Calculated properties

| Crystal | Case | Functional | Remark | Result |
|---|---|---|---|---|
| gas-phase reaction Nb2(CH3O)10 → 2 Nb(CH3O)5 | - | PBE0-D3(BJ) | not checked against measurements | dissociation enthalpy at 298 K 128.7 kJ/mol; reaction entropy at 298 K and 1 bar 245 J/(mol K) |
| bare Ru(0001) | reaction HexSH → C6H13S* + H* (by S-H scission; HexSH = hexanethiol), 1.01 nm² cell, gas at 10 Pa | transition-state theory on rev-vdW-DF2//r2SCAN+rVV10 | this method missed its lab check on sticking probabilities; a lower path may exist; with estimated vibrations | log10 of the rate constant of the reaction from the adsorbed state in s⁻¹ (250 °C) 10.8 |
| amorphous InGaZnO4 | In atom (bonded to 4 O and 1 H; to 5 O without the defect; 1.88 Å from the defect) at interstitial H (charge -1; as H on metal; nearest metals Ga at 1.8 Å, In at 1.9 Å, Ga at 2.7 Å, Zn at 3.0 Å and In at 3.1 Å) | DFT (r2SCAN) | such values missed their lab check, which had only other elements; a learned potential made the glass; usually not the lowest form at this charge | quadrupole coupling C_Q of ¹¹⁵In -206 MHz; field-gradient asymmetry η 0.34 |
| non-crystalline Ga-Zn oxide of metal composition Ga:Zn = 1:5 | Zn atom (bonded to 4 O; 3.94 Å from the defect) at an O vacancy holding one H (charge -1; as H on metal; the missing O was bonded to 4 Zn; nearest metals Zn at 1.7 Å, Zn at 2.1 Å, Zn at 2.2 Å, Zn at 2.7 Å and Ga at 3.1 Å) | DFT (r2SCAN) | not checked against measurements; a learned potential made the glass; it may ionize in a larger cell; metals trap two of the electrons, and in HSE06 such forms are almost never as stable as charge +1; without the cell's charged background, about 0.2 eV higher per unit of positive charge; with the core hole its sign may differ | initial-state Zn 1s binding-energy shift (relative to its element's mean in the defect-free film) 0.35 eV; initial-state Zn 1s binding-energy shift (relative to the same atom without the defect) 0.21 eV |
| the first intermediate in the aqueous cleavage of the Si-O bond of Si(OSiH3)2F-OSiH3 (a cluster model of SiO2) by water (helped by NH4⁺) | 3 further explicit waters, etchant at 1 mol/L, associative path; at this point: adduct | B3LYP-D4/C-PCM | - | Si-O distance (bond to the leaving group) 1.650 Å |
| dissociation of adsorbed SiHCl2 into SiHCl* and Cl* on Si-terminated t-WSi2(112) (tetragonal) | - | rev-vdW-DF2 | not checked against measurements | reaction energy (each species adsorbed separately) -0.43 eV |
| formation of Mo(NH2)(CO)2* and CO* from Mo(NH2)(CO)3* on the Mo/N-terminated (001) facet of β-phase Mo2N | - | rev-vdW-DF2 | - | Mo-C distance in the transition state (breaking bond) 2.75 Å; magnitude of the transition state's imaginary frequency (rigid slab) 7 cm-1; net Bader charge on the adsorbate in the transition state -1.92 e; zero-point correction to the forward barrier 0.01 eV |
| wurtzite AlN with 8.33% Ga and 8.33% Gd on the cation sublattice | unstressed, disorder represented by a single Al40Ga4Gd4N48 quasirandom cell | DFT (PBEsol) | the same calculation in r2SCAN+rVV10 missed its lab check | electromechanical coupling kt² 7.4 % |
| gas-phase reaction HfI4 + SiF(OSiH3)3 → HfFI3 + SiI(OSiH3)3 | second reactant: a molecular model of a fluoride; surface modeled: silica | ωB97X-D3(BJ) | another of the model's groups binds in the highest saddle, which may lie too low | activation entropy at 298 K and 1 bar (from separated reactants, singlet path) -214.0 J/(mol K); zero-point contribution to the activation enthalpy (from separated reactants, singlet path) 3.0 kJ/mol |
| Al(hfac)Cl2 adsorbed on Al-terminated θ-CuAl2(001) | hfac: hexafluoroacetylacetonate | RPBE//rev-vdW-DF2 | the same calculation in rev-vdW-DF2 missed its lab check on binding energies | harmonic free energy of adsorption at 10 Pa (200 °C) 0.69 eV; harmonic free energy of adsorption at 10 Pa (300 °C) 1.00 eV; harmonic free energy of adsorption at 10 Pa (400 °C) 1.30 eV |
| an isolated pair of neutral Al and Sr atoms | lowest electronic state found, relative to the separate atoms | scalar-relativistic LDA | not checked against measurements | interaction energy (0.2 Å apart) 9308.4 eV; interaction energy (0.25 Å apart) 5776.8 eV; interaction energy (0.3 Å apart) 3760.2 eV; interaction energy (0.35 Å apart) 2570.3 eV; interaction energy (0.4 Å apart) 1837.4 eV; interaction energy (0.45 Å apart) 1360.1 eV |
| MoO2(C2H5)Br* dissociation into MoO2Br* and C2H5* on Mo(110) | - | harmonic transition-state theory on r2SCAN+rVV10//rev-vdW-DF2 | the same calculation in rev-vdW-DF2 missed its lab check on barriers | log10 of the forward rate constant in s⁻¹ (200 °C) 7.2; log10 of the forward rate constant in s⁻¹ (300 °C) 8.2; log10 of the forward rate constant in s⁻¹ (400 °C) 9.0; log10 of the backward rate constant in s⁻¹ (300 °C, per site at unit coverages) 5.8 |